Computed values

Ru2Si [Pnma], Si on Ru's site, site of multiplicity 4 and symmetry .m., lowest such form found by RPBE + dilute-defect thermodynamics with r2SCAN vibrations (remark: not checked against measurements) => log10 of the equilibrium defect site fraction (per lattice site) at 400 °C, on-stoichiometry -7.1, base-10 logarithm of the equilibrium number of defects per lattice site at 400 °C in off-stoichiometric material with 0.2 at.% excess ruthenium -11.5, base-10 logarithm of the equilibrium number of defects per lattice site at 400 °C in off-stoichiometric material with 0.2 at.% excess silicon -2.7
gas-phase dissociative electron attachment e⁻ + SiEt(NMe2)3 → Si(NMe2)3⁻ + C2H5 by PBE0-D3(BJ)//ωB97X-D3(BJ) (remark: not checked against measurements) => thermodynamic threshold (T = 0 K) 2.65 eV